First-principles data

rev-vdW-DF2 run on adjacent substitutional niobium (on the molybdenum site) and carbon (on the sulfur site) in free-standing monolayer 2H-MoS2 (remark: not checked against measurements) finished: formation energy when neutral (from bcc Nb, graphite, bcc Mo and α-S) = 3.50 eV
r²SCAN on HSE06 geometries run on Ga1 N1, Mn_Ga-Al_Ga, charge -1, spin 5/2, about C1 symmetry, nucleus: Mn with 4 N at 2.07 to 2.08 Å, part of the defect and with the most spin (remark: not checked against measurements) finished: C_Q(⁵⁵Mn) = 2.36 MHz
ωB97X-D3(BJ) run on vapor-phase ligand metathesis of WOF4 with SiCl4 giving WOClF3 and SiCl3F finished: length of the reacting W–F bond in the first reactant = 1.85 Å, Mayer bond order of the reacting W-F bond in the first reactant = 1.02, Hirshfeld charge of W in the first reactant = 1.01 e, length of the reacting Si–Cl bond in the second reactant = 2.02 Å, MBO of the reacting Si–Cl bond in reactant 2 = 1.25, charge on the silicon centre in the second reactant by Hirshfeld partitioning = 0.34 e
B2GP-PLYP-D3(BJ)//ωB97X-D3(BJ) run on gaseous SeMe(OSiMe3), name: methyl(trimethylsiloxo)selenium (remark: not checked against measurements) finished: vertical IE = 8.18 eV, adiabatic ionization energy = 7.66 eV, AEA = 0.73 eV
r2SCAN meta-GGA run on a-Ga-Zn-O (cation ratio Ga:Zn = 5:1), O atom (bonded to 2 Ga and 2 Zn; to 2 Ga and 1 Zn without the defect; 2.83 Å from the defect) at an O vacancy holding one H (charge -1; as H on metal; the missing O was bonded to 3 Ga; nearest metals Ga at 1.8 Å, Ga at 1.8 Å, Ga at 2.5 Å, Ga at 3.4 Å and Ga at 3.7 Å) (remark: such values missed their lab check; a learned potential made the glass; metals trap two of the electrons; the sign means little, as η is near 1) finished: electric quadrupole coupling constant C_Q of the O-17 nucleus = -3.03 MHz, η_Q = 0.98
CCSD(T)//ωB97X-D3(BJ) run on the gas-phase dissociation SiPhCl2 → SiPhCl + Cl (remark: not checked against measurements) finished: bond dissociation energy (BDE) at 0 K = 3.18 eV
PBEsol + Landauer transport run on Cl in the Σ19 (331)[1-10] symmetrical tilt grain boundary of fcc Cu, substitutional (Cu replaced), solute loading 3.59 atoms per nm² (remark: the same calculation in r2SCAN missed its lab check on pure metals' clean boundaries; the solute changed the boundary's structure; may not be converged) finished: segregation-induced change in GB specific resistance = 0.286 fΩ m², resistance-area product = 0.538 fΩ m², mean reflection coefficient for electrons = 38.4 %, Landauer G/A = 0.7134 ×10¹⁵ S/m²
LAK on r²SCAN geometries run on a-In-Zn-O (cation ratio In:Zn = 1:1), O atom (bonded to 4 In at 2.11 to 2.27 Å), quenched sample no. 7, free of defects (remark: such values missed their lab check; a learned potential made the glass; the sign means little, as η is near 1) finished: electric quadrupole coupling constant C_Q of the O-17 nucleus = 1.47 MHz
HSE06 hybrid DFT run on Al1 N1, Cr_Al defect, charge 0, spin 3/2, about Cs symmetry, nucleus: Cr with 4 N at 1.95 to 1.98 Å, part of the defect and with the most spin (remark: not checked against measurements) finished: ⁵³Cr quadrupolar coupling constant C_Q = -28.3 MHz, quadrupolar asymmetry parameter η_Q = 0.67
optB86b-vdW on r²SCAN geometries run on Ni1 Si2 (Fm-3m, no. 225), vacancy-assisted iridium migration, Ir substituting for Si together with an Si vacancy as the initial state, whose lowest-energy solute-vacancy complex places Ir on an Ni site (remark: the same calculation in r2SCAN missed its lab check; may not be converged with the cell's size; an upper bound) finished: activation energy for diffusion with a frozen-in vacancy concentration = 1.40 eV
LAK on r²SCAN geometries run on amorphous Ga-Zn oxide (Ga:Zn = 1:1), O atom (bonded to 1 Ga and 2 Zn; 2.69 Å from the defect) at an O vacancy holding one H (charge -1; as H on metal; the missing O was bonded to 2 Ga and 1 Zn; nearest metals Ga at 1.4 Å, Ga at 2.0 Å, Zn at 2.0 Å, Ga at 3.3 Å and Ga at 3.5 Å) (remark: such values missed their lab check; a learned potential made the glass; metals trap two of the electrons; includes a lasting rearrangement of the glass) finished: electric quadrupole coupling constant C_Q of the O-17 nucleus = 4.44 MHz
optB88-vdW//rev-vdW-DF2 run on WOCl4* → WCl4* + O* on Si-terminated tetragonal WSi2(112) with 12.1 O/nm² preadsorbed, periodic surface cell of 1.24 square nanometres (remark: the same calculation in rev-vdW-DF2 missed its lab check on clean surfaces' barriers; the surface itself rearranges; it may split as it lands; the barrier may be far too high, as the path may not begin at the reactant's lowest pose; the layer rearranges into a higher form than its reference, and a lower one may exist; may include a further rebuilding of the surface) finished: E_a from the adsorbed reactant = 2.28 eV
ωB97M-V/SMD//B3LYP-D4 run on Si(OH)2F-OSi(OH)3 (SiO2 cluster model) + F⁻ at TS1 of aqueous Si-O bond cleavage, 2 further explicit waters, etchant at 1 mol/L, associative path; at this point: Si-F forms finished: Wiberg bond order between the central Si and the leaving O = 0.71, IAO partial charge of the central Si = 1.98 e, IAO charge on the leaving O = -1.02 e, Wiberg bond index of the forming Si–F bond = 0.19
r²SCAN with HSE06 band edges run on cubic La2O3, B_O defect, best-case growth conditions for incorporation, μ_B = -0.77 eV and μ_O = -6.12 eV with the elemental standard states as zero (remark: an unsure finite-size correction; not checked against measurements) finished: defect formation energy at the valence band maximum (q = +5) = -13.95 eV
harmonic transition-state theory on RPBE//rev-vdW-DF2 run on bond scission of adsorbed Mo(PF3)6 that gives Mo(PF3)5* and PF3* on the Si-terminated (110) surface of Mo5Si3 finished: log10 of the reverse reaction rate per site in s⁻¹ at unit coverages and 300 °C = 4.5, log10 of the probability of reaction per surface impingement from the gas at 300 °C = -21.0
rev-vdW-DF2 run on CH3CHCH2N(CH3)CH3* → CH3CHCHN(CH3)CH3* + H* on the Al-terminated Ni2Al3(10-11) surface (remark: this method missed its lab check) finished: E_a from the adsorbed reactant = 1.37 eV
DD-r²SCAN run on monoclinic HfO2, V_O-Mg_Hf, at the O site with 4 Hf neighbors (average distance 2.20 Å), spin moment 1 μB in the -1 charge state and 0 μB in the -2 charge state, with the -1 charge state in a metastable structure finished: ε(-/2-) − E_v = 4.83 eV, E_c − ε(-/2-) = 1.75 eV
rev-vdW-DF2 run on NO(ads) on CO-precovered Ru(0001) with a CO areal density of 9.8 × 10^14 cm⁻², periodic surface cell of 1.02 square nanometres finished: minimum bond length from adsorbed-species nitrogen to surface ruthenium = 2.06 Å, intra-adsorbate N–O bond length = 1.21 Å
DLPNO-CCSD(T)/CBS//B3LYP-D4 plus ωB97M-V/SMD solvation run on the aqueous cleavage of the Si-O bond of SiF3-OSiH3 (a cluster model of SiO2) by water, 4 further explicit waters, in pure water, associative path (remark: this method missed its lab check; in ωB97M-V/SMD it lies below a neighboring minimum, so is no barrier from that side) finished: Gibbs free energy of the second transition state (H transfer) relative to the separated reactants at 25 °C = 25.8 kJ mol⁻¹
r²SCAN+rVV10 run on amorphous GeSe2 network, reaction Ge-Se + NH3 → Ge-NH2 + H-Se of one molecule with one Ge-Se bond, reactant state with the molecule at the site, one scissile bond of 2.4 Å picked for a low-energy TS, attacked Ge centre bearing 4 Se, departing Se bearing 2 Ge at 79° to the scissile bond (remark: a learned potential made the glass) finished: distance of the departing selenium atom from the attacked germanium atom = 2.42 Å, distance between the attacked Ge and the N of the molecule = 2.27 Å, separation of the migrating hydrogen from the molecule-derived nitrogen = 1.02 Å, Se(leaving)–H(transferred) distance = 3.08 Å
r²SCAN+rVV10 run on short-circuited metal-insulator-metal stack of Ir(110), tetragonal P42/nmc HfO2(100) and Ir(110), d = 8 cation planes, strain-clamped to the polar phase, pseudocubic (pc) setting, in-plane 4-fold axis along the polar phase's long axis, fcc Ir coherently strained to it, sharp single-domain model (remark: not checked against measurements) finished: lower principal misfit strain in the electrode fitted to the film (+ tensile, − compressive) = -4.0 %, higher principal misfit strain in the electrode fitted to the film (+ tensile, − compressive) = -2.3 %
GGA-PBEsol run on N1 Sc1 (Fm-3m, no. 225), under [100] uniaxial tensile stress (remark: past the first instability in r2SCAN) finished: σ_true (tension, ε = 20%) = 24.7 GPa, σ_true (tension, ε = 22.5%) = 24.3 GPa, σ_true (tension, ε = 25%) = 23.8 GPa
RPBE//rev-vdW-DF2 run on scission of surface-bound Si(CH3)3(OH) into surface-bound Si(CH3)2(OH) and CH3 on W(110) finished: E_a from the adsorbed reactant = 1.19 eV, E_a,app (from the gas-phase reactant) = 1.02 eV
LAK on r²SCAN geometries run on a-Ga-Zn-O (cation ratio Ga:Zn = 2:1), Ga atom (with a share of the trapped electrons; neighbours O at 1.89, 1.90 and 1.97 Å; nearest metal Ga at 2.43 Å; 1.75 Å from the defect) at an O vacancy holding one H (charge -1; as H on metal; the missing O was bonded to 3 Ga; nearest metals Ga at 1.2 Å, Ga at 1.8 Å, Ga at 2.8 Å, Ga at 2.9 Å and Zn at 3.5 Å) (remark: such values missed their lab check; a learned potential made the glass; metals trap two of the electrons) finished: ⁷¹Ga quadrupolar coupling constant C_Q = -27.2 MHz, η_Q = 0.70
PBEsol ΔSCF on HSE06 geometries run on HfO2/SiO2 on Si0.75Ge0.25(001) strained to Si, O atom (bonded to 1 H at 0.98 Å, 1 Si at 1.70 Å and 1 Hf at 2.19 Å; bonded to the added H; 2.3 Å into the amorphous SiO2 from the SiO2/HfO2 interface nearest the channel's lower face) at interstitial H (charge +1; 2.8 Å into the amorphous SiO2 from the SiO2/HfO2 interface nearest the channel's lower face) in a stack (remark: atoms' shifts narrowly missed their lab check; one small model of the interface; the alloy is an ordered stand-in) finished: O 1s binding energy shift with respect to the average peak position within the amorphous SiO2 on top of the channel without the defect = 1.43 eV, initial-state part of the O 1s shift relative to the mean line inside the amorphous SiO2 on the channel's upper face without the defect = 1.45 eV, ΔE_FS(O 1s) relative to the mean line in defect-free amorphous SiO2 on the channel's upper face = -0.02 eV
harmonic transition-state theory on optB88-vdW//rev-vdW-DF2 run on the reaction Rh(acac)(cod)* → Rh(cyclo[CH2CH2CHCHCH2CHCHCH])(acac)* + H* on Rh(211) precovered with 7.9 O per nm², 1.78 nm² cell, acac: acetylacetonate, cod: 1,5-cyclooctadiene (remark: the same calculation in rev-vdW-DF2 missed its lab check on clean surfaces' barriers; the surface itself rearranges; the barrier may be too high, as the path starts above the reactants' lowest state; may be too fast, as any rise to the separated fragments isn't counted) finished: log10 of the forward rate coefficient in s⁻¹ at 200 °C = 1.6, log10 of the forward rate coefficient in s⁻¹ at 300 °C = 3.6, log10 of the forward rate coefficient in s⁻¹ at 400 °C = 5.0
r2SCAN meta-GGA run on V_Ga near the interface of Al2SiO5 with the (0001) face of GaN, 0.8 Å into GaN from interface 1, Ga-face GaN (0001) / Al2SiO5, mixed 3 N, 1 O coordination (remark: one site in one model; the defect moves or rebonds away from this site; includes a wider rearrangement of the stack; not converged with the cell's size; the same calculation in HSE06 missed its lab check) finished: E(+3/+1) − E_V, with E_V of GaN = 0.82 eV
rev-vdW-DF2 run on adsorbed Al(C2H5)3 on Al3Sc(111) (mixed Al/Sc termination, C2H5 precoverage 5.2 nm⁻²), periodic surface cell of 1.16 square nanometres (remark: this method missed its lab check on clean surfaces; it binds differently on the clean surface) finished: adsorption energy relative to that on the clean surface (positive = destabilized) = 0.75 eV
rev-vdW-DF2 run on Ir(C2H4)2Cp adsorbed on Ir(111) precovered with 5.6 CO per nm², periodic surface cell of 1.61 square nanometres (remark: this method missed its lab check on clean surfaces) finished: formation energy (against Ir(C2H4)2Cp(g)) = -0.96 eV, adsorption energy relative to that on the clean surface (positive = destabilized) = 0.11 eV
HSE06 hybrid DFT run on alpha-Al2O3 (R-3c), Ca on Al's site next to interstitial H, in its lowest form at each charge (remark: not checked against measurements) finished: Ω_rel for q = +2 with E_F at the valence-band maximum = 17.1 Å^3, trace of the relaxation volume tensor for q = +2, E_F at the CBM = 33.5 Å^3
r2SCAN meta-GGA run on amorphous In-Zn oxide (In:Zn = 2:1), O atom (bonded to 3 In and 1 Zn; 3.97 Å from the defect) at an O vacancy holding one H (charge -1; as H on metal; the missing O was bonded to 3 In; nearest metals In at 1.8 Å, In at 2.1 Å, In at 2.7 Å, In at 3.5 Å and In at 3.6 Å) (remark: not checked against measurements; a learned potential made the glass; it may ionize in a larger cell; metals trap two of the electrons, and in HSE06 such forms are almost never as stable as charge +1; without the cell's charged background, about 0.2 eV higher per unit of positive charge; with the core hole its sign may differ) finished: initial-state O 1s binding energy relative to the average for oxygen in the defect-free film = 0.03 eV, initial-state O 1s core-level binding energy shift relative to the same atom in the defect-free structure = -0.02 eV
r2SCAN meta-GGA run on a-InGaZnO (In:Ga:Zn = 2:1:3), O atom (bonded to 2 Ga and 1 Zn; 3.15 Å from the defect) at an O vacancy holding one H (charge -1; as H on metal; the missing O was bonded to 3 In; nearest metals In at 2.1 Å, In at 2.6 Å, In at 2.6 Å, Ga at 2.6 Å and Ga at 3.1 Å) (remark: such values missed their lab check; a learned potential made the glass; the structure isn't a minimum in HSE06; it may ionize in a larger cell; metals trap two of the electrons, and in HSE06 such forms are almost never as stable as charge +1) finished: electric quadrupole coupling constant C_Q of the O-17 nucleus = 4.72 MHz, η_Q = 0.27